DFT results

According to r2SCAN+rVV10, a surface O atom (bonded to 3 Ru, and to Al of the adsorbate; 0.2 Å above the adsorbate-free surface's top heavy atom) beside intact adsorbed AlHMe2 on O(2×2)/Ru(0001) surface with hcp-site O at 1/4 ML coverage (coverage 0.99 per nm²) (remark: partly dissociated, with a bond stretched by over 18%; at best metastable, as a reacted form is lower) has a shortest O–Ru bond length of 2.09 Å, a max. O-Ru bond distance of 2.12 Å and an O–Al bond length to the adsorbate of 1.87 Å.